Computed values

At the LDA level, Cl substituting for Br in VPBr [P63mc] (1 in 8) shows a total spin magnetic moment of the cell of 1.071 μB and a largest single-site spin moment (m$_{max}$) of 0.130 μB.